Calculated properties

* gaseous SiCl(CH2CH3)2(CH3): ωB97X-D3(BJ) dipole moment 2.25 D
* initially bare Si(100), with buckled dimers (p(2×2)), after adding 13.5 F per nm², one impact of a neutral 75 eV Ar atom, incident along the normal, aimed at a point 0.1 Å from the middle of the widest gap between the top atoms, on a line that passes 1.44 Å from F 0.5 Å below the top and 0.89 Å from Si 3.5 Å below the top, slab at 0 K, depths below the host's highest atom, negative above it: r2SCAN molecular dynamics (remark: the slab is thin for this impact; one trajectory, not a mean) depth of the projectile (at 21.5 fs) 0.86 Å, depth of the projectile (at 25.1 fs) 1.50 Å, depth of the projectile (at 32 fs) 2.52 Å, depth of the projectile (at 49.4 fs) 3.24 Å, depth of the projectile (at 166.3 fs) 4.04 Å, depth of the projectile (at 343.3 fs) 3.95 Å
* the aqueous cleavage of the Ge-Ge bond of Ge(GeH3)2(OH)-GeH3 (a cluster model of germanium) by HF2⁻ with NH4⁺, 3 further explicit waters, etchant at 1 mol/L, its parts already together, direct path with no adduct: PBE0-D3(BJ)/SMD//B3LYP-D4 (remark: this method missed its lab check) Gibbs energy of the reactant complex relative to the separated reactants (25 °C) 13.0 kJ/mol, Gibbs energy of the first transition state relative to the separated reactants (Ge-F forms, Ge-Ge breaks and H transfer, 25 °C) 130.2 kJ/mol, Gibbs energy of the intermediate relative to the separated reactants (with the bond broken and a new group on the center, 25 °C) 117.6 kJ/mol, Gibbs energy of the second transition state relative to the separated reactants (2 H transfers, 25 °C) 127.3 kJ/mol, Gibbs energy of the product complex relative to the separated reactants (25 °C) 28.6 kJ/mol
* amorphous In-Ga-Zn-O (In:Ga:Zn = 1:3:6), O atom (bonded to 1 Ga and 2 Zn; 3.12 Å from the defect) (the lower in coupling of 2 such) at interstitial H (charge -1; as H on metal; nearest metals Zn at 1.7 Å, Zn at 1.7 Å, Zn at 3.1 Å, Zn at 3.1 Å and Zn at 3.3 Å): r2SCAN (remark: such values missed their lab check; a learned potential made the glass; usually not the lowest form at this charge) quadrupole coupling C_Q of ¹⁷O 3.76 MHz, field-gradient asymmetry η 0.60
* 4H-SiC(0001), with one OH on each top Si atom, ordered monolayer of the aminosilane C12H29NSi (O-H* + R-SiMe2(NMe2) → O-SiMe2R* + HNMe2, R = octyl), 2.44 molecules per nm², 1 per cell: optB88-vdW on rev-vdW-DF2 geometries (remark: this kind of calculation missed its lab check; on the hexagonally stacked one of this polytype's two terraces; such changes were mostly too negative; the uncoated slab has two close forms, which differ in work function) change in work function on coating (the step in the vacuum level, with no band bending) -0.18 eV
* single Ni adatom at a triangular-microfacet step edge (B step) on the (111) face of Cu: PBEsol (remark: the same calculation in r2SCAN+rVV10 missed its lab check on metal adatoms) adsorption energy at the step's foot, from the free atom (negative if bound) -4.532 eV
* free sheet of graphene, recoil ejection of C from the surface, kick along the outward normal to the C atom, which has 3 C-C bonds to the surface and is outermost, 3.91 nm² cell at 0 K, one trajectory after a recoil of 21.82 eV: r2SCAN molecular dynamics rise of the C (at 36.93 fs) 3.54 Å, rise of the C (at 47.67 fs) 4.08 Å
* gaseous Mg(NH2)(NHtBu), name: amido(tert-butylamido)magnesium: G0W0@ωB97X-D3(BJ)//ωB97X-D3(BJ) (remark: not checked against measurements) binding energy of occupied level 8 (counted from the highest, with levels of like energy grouped) 13.7 eV, binding energy of occupied level 9 (counted from the highest, with levels of like energy grouped) 14.1 eV, binding energy of occupied level 10 (counted from the highest, with levels of like energy grouped) 15.1 eV, binding energy of occupied level 11 (counted from the highest, with levels of like energy grouped) 15.2 eV, binding energy of occupied level 12 (counted from the highest, with levels of like energy grouped) 15.9 eV, binding energy of occupied level 13 (counted from the highest, with levels of like energy grouped) 18.0 eV
* hafnium dioxide in Pca2_1, (F_O + Ti_Hf) complex, charge 0, spin 1/2, on the O site with 3 Hf at a mean 2.10 Å, about C1 symmetry, nucleus: Ti with 6 O at 2.04 to 2.39 Å and 1 F at 2.15 Å, part of the defect and with the most spin: DD-PBE0 on HSE06 geometries (remark: transition-metal guests' couplings missed their lab check; much of the isotropic part may be the PAW potential's error; the electron may be partly the host's own; the orbital term is left out, and may be large) isotropic ⁴⁷Ti hyperfine coupling a 45.5 MHz
* an O vacancy with added 2 H near the interface of orthorhombic Hf0.5Zr0.5O2(100) on amorphous SiO2, 0.6 Å into the amorphous SiO2 from interface 1: HSE06 (remark: one site in one model; includes a wider rearrangement of the stack; the passivant doesn't stay bonded at the defect; not checked against measurements) binding energy (positive if bound) relative to 2 free H atoms (Fermi level at the VBM of orthorhombic Hf0.5Zr0.5O2) 10.54 eV, binding energy (positive if bound) relative to 2 free H atoms (Fermi level at mid-gap of orthorhombic Hf0.5Zr0.5O2) 4.98 eV
* zirconium trialuminide in I4/mmm, free-standing (101) nanofilm (thickness 0.44 nm), D0₂₃, 9 atomic layers, symmetric Al termination, cleaved 0.49 Å above the next Al plane, 300 K, transport along [1-1-1]: PBEsol + non-self-consistent spin-orbit coupling on rescaled r2SCAN geometries (remark: not checked against measurements; the relaxation wasn't fully converged; functionals differ widely on its moments) ballistic conductance per width 3.19 G₀/nm, ballistic conductance per cross-sectional area 0.565 ×10¹⁵ S/m², ratio to the bulk's ballistic conductance per area 1.80, ratio to the bulk's conductivity (at the same constant relaxation time) 0.787
* GaEt3 adsorbed on θ-TaN(0001), with a full layer of NH in the places of the next N, associative (non-dissociative) adsorption at 1.12 nm⁻²: vdW-DF2 (remark: not checked against measurements; an idealized termination) adsorption energy (negative if bound) -0.76 eV
* indium monoarsenide in F-43m, pulled along [111] under a steady isostatic pressure of 4 GPa, otherwise free to deform, stress and strain zeroed after pressurization: r2SCAN strain enthalpy (at 25% tensile strain) 408.4 meV/atom
* rhombohedral LaAlO3 in R-3c, N on O's site next to N on O's site, in its lowest form at each charge: HSE06 (remark: rough, as the host's stress is far from linear; not checked against measurements) relaxation volume (charge +2, Fermi level at the valence band top) 10.2 Å³, relaxation volume (charge +2, Fermi level at the conduction band bottom) 7.3 Å³
* Si_2O≡Si• center near the interface in model 2 of HfO2/SiO2 on Si(001), 0.5 Å into the Si from interface 1, the upper (001) face of Si against SiO2, total charge 0, reaction: Si• + HF → Si-F + H: r2SCAN+rVV10 (remark: one path at one site in one model; not checked against measurements) reaction energy from separated reactants to separated products -0.40 eV
* InF3 surface with (01-12) orientation, ligand transfer F* + SiCl4 → Cl* + SiFCl3, which hands Cl to a top In atom (originally bonded to 6 F; already with 1 Cl in place of as many F), A = 1.17 nm² per surface cell: transition-state theory on rev-vdW-DF2//r2SCAN+rVV10 (remark: r2SCAN+rVV10 missed its lab check on barriers; a lower path may exist) log10 of the rate of crossing the barrier in s⁻¹ (from the gas at 1 Torr, per free site, 150 °C) -3.2, log10 of the rate of crossing the barrier in s⁻¹ (from the gas at 1 Torr, per free site, 250 °C) -2.3, log10 of the rate of crossing the barrier in s⁻¹ (from the gas at 1 Torr, per free site, 350 °C) -1.7, log10 of the rate constant of crossing the barrier in s⁻¹ (from the adsorbed state, 150 °C) 4.3, log10 of the rate constant of crossing the barrier in s⁻¹ (from the adsorbed state, 250 °C) 5.8, log10 of the rate constant of crossing the barrier in s⁻¹ (from the adsorbed state, 350 °C) 6.8
* a-InGaZnO4 with 6.9 surface OH sites per nm², band of the O-H stretch of hydrogen-bonded OH bonded to Ga and In (one mode per cell) at the reacting site before the step O-H* + MoO2Cl2 → O-MoO2Cl* + HCl, A_cell = 1.2 nm²: rev-vdW-DF2 (remark: not checked against measurements; one small patch, and a learned potential made the glass) infrared intensity (per cell, field normal to the surface) 7.7 km/mol
* ruthenium monoaluminide in Pm-3m, Cr_Ru defect: optB86b-vdW on r2SCAN geometries (remark: not checked against measurements) solution energy (against bulk Cr and bulk Ru) 1.03 eV
* amorphous SiO2 surface with OH at an areal density of 4.1 nm⁻², C atom (in a molecule with no bond to the surface; bonded to H, C and N; one of 2 alike) of intact adsorbed imidazole, areal coverage of 0.69 per square nanometer: HSE06 ΔSCF on r2SCAN+rVV10 geometries (remark: not checked against measurements; one small patch, and a learned potential made the glass; the surface is metastable, as it has a lower form) core-level C 1s binding-energy shift (relative to C bonded to H, C and N in gaseous imidazole, a mean over 2 such atoms) -0.29 eV
* WSi2(112) surface reaction WOCl4* → WOCl3* + Cl* (tetragonal structure, Si-terminated slab, 14.5 at./nm² of preadsorbed Si), lateral cell area: 1.24 nm²: RPBE//rev-vdW-DF2 (remark: this method puts whole depositions too far uphill; the surface itself rearranges; the layer rearranges into a lower form than its reference; the search may have missed a lower arrangement of the layer) reaction energy (each species adsorbed separately) -1.47 eV
* isolated Au_ad on Mo(110) (biaxial tension, ε = 1.5%): transition-state theory on r2SCAN+rVV10 (remark: not checked against measurements) rate per path of hopping in the easiest direction (25 °C) 9e+07 s⁻¹, rate per path of hopping in the easiest direction (100 °C) 5.6e+08 s⁻¹, rate per path of hopping in the easiest direction (250 °C) 4.5e+09 s⁻¹, rate per path of hopping in the easiest direction (400 °C) 1.4e+10 s⁻¹
* clean anatase-TiO2(101) slab, C atom (in C6H14N; bonded to 3 H and C; one of 4 alike) of the adsorbed product of the step SiH3* → SiH2* + H* (earlier: SiH3(NiPr2) dissociates at its bond to NiPr2), areal coverage of 0.86 per square nanometer: r2SCAN ΔSCF on r2SCAN+rVV10 geometries (remark: its lab check passed, but had no case like this; the product may have lower forms) core-level C 1s binding energy (from the vacuum level of the adsorbate-free surface, calibrated to one measured line) 289.60 eV
* cubic Y2O3 in Ia-3, Ni on Y's site, on the Y site with 6 O neighbours at a mean 2.28 Å, net spin 1 μB at charge -2 and 0 μB at charge -3, in a metastable form at charge -2: HISS (remark: it has rearranged away from the named sites; this method missed its lab check) transition level above valence band (-2/-3) 6.13 eV, transition level below conduction band (-2/-3) 0.29 eV
* initially bare In0.5Ga0.5As(110), after adsorbing 8.2 Cl per nm², removal of one surface atom as GaCl3(g), 1.46 nm² cell: HSE06//r2SCAN+rVV10 (remark: not checked against measurements; a rebuilt layer, which a real surface needn't reach; an upper bound; the alloy is an ordered stand-in) removal energy (at the easiest site found, with any ligands taken from the surface) 1.40 eV
* the gas-phase dissociation WCl5(OtBu)⁻ → WCl4(OtBu) + Cl⁻: ωB97M-V//ωB97X-D3(BJ) (remark: not checked against measurements; far from the other functionals) dissociation energy at 0 K 2.40 eV
* amorphous ZnSnO3, reaction Zn-O + H2 → Zn-H + H-O of one molecule with one Zn-O bond, at one 2.07 Å bond picked as typical, with the attacked Zn bonded to 4 O, and the leaving O to 3 Zn and 1 Sn at angles of 80°, 109° and 125° to the bond: r2SCAN on r2SCAN+rVV10 geometries (remark: the same calculation in r2SCAN+rVV10 missed its lab check on reaction energies; a learned potential made the glass; other bonds change too; the search is unsure in glasses with a metal; reducing the cations instead may be far more favourable; the energy may include a settling of the glass) reaction energy (from the free gas and the empty glass, negative if favourable) 1.68 eV
* the reaction CH3* → CH2* + H* on Rh(211) precovered with 7.5 CH3 per nm², 1.07 nm² cell: RPBE//rev-vdW-DF2 (remark: not checked against measurements; an adsorbed state may be short-lived) reaction energy (each species adsorbed separately) -0.18 eV
* Hf substituting for one Zr atom at a depth of 4.6 Å in Si-terminated ZrSi2(021), cell axes ordered c < a < b: rev-vdW-DF2 (remark: this method missed its lab check on pure metals) substitution energy (Hf taken from solid Hf, Zr returned to solid Zr) 0.28 eV
* wet-etch reaction in which aqueous F⁻ breaks the Si-Si bond of silicon modeled as a Si(SiH3)(OH)2-SiH3 cluster, microsolvated by 6 extra waters, 1 mol/L etchant, associative route: ωB97M-V/SMD//B3LYP-D4 (remark: this method missed its lab check) Gibbs energy of the reactant complex relative to the separated reactants (25 °C) 1.8 kJ/mol, Gibbs energy of the first transition state relative to the separated reactants (Si-F forms, 25 °C) 30.2 kJ/mol, Gibbs energy of the first intermediate relative to the separated reactants (adduct, 25 °C) 15.3 kJ/mol, Gibbs energy of the second transition state relative to the separated reactants (Si-Si breaks, 25 °C) 34.4 kJ/mol, Gibbs energy of the second intermediate relative to the separated reactants (with the bond broken and a new group on the center, 25 °C) 16.7 kJ/mol, Gibbs energy of the third transition state relative to the separated reactants (H transfer, 25 °C) 17.6 kJ/mol
* tetragonal SrTiO3 in I4/mcm, Mg on Ti's site next to Nb on Ti's site, charge -1: r2SCAN (remark: such values missed their lab check, which had only other elements) initial-state Ti 2p binding-energy shift from the perfect crystal (mean over 2 atoms 4.3 Å from the defect's centre) -0.29 eV, initial-state Sr 3d binding-energy shift from the perfect crystal (mean over 3 atoms 4.7 Å from the defect's centre) 0.03 eV, initial-state Ti 2p binding-energy shift from the perfect crystal (one atom 5.8 Å from the defect's centre) -0.27 eV
* bare (10-10) facet of hexagonal wurtzite ZnO, Cl atom (in ClF2; bonded to 2 F, and to O of the surface) of reacted ClF3 (split into ClF2 (on O and Zn) and F (on Zn)), areal coverage of 0.75 per square nanometer: r2SCAN ΔSCF on r2SCAN+rVV10 geometries (remark: its lab check passed, but had no case like this; other products may be lower; less sure, as electrons probably drifted into a level that the hole pulls down; functionals disagree widely) core-level Cl 2p3/2 binding energy (from the vacuum level of the adsorbate-free surface, calibrated to one measured line) 208.52 eV
* a Si vacancy with added H near the interface of Si3N4 on Si(001), 1.2 Å into the Si from interface 1: r2SCAN (remark: one site in one model; includes a wider rearrangement of the stack; the carrier is trapped on other atoms nearby; not checked against measurements) binding energy (positive if bound) relative to interstitial H 8.5 Å into the Si (Fermi level at mid-gap of Si) 3.01 eV, binding energy (positive if bound) relative to interstitial H 8.5 Å into the Si (Fermi level at the CBM of Si) 3.11 eV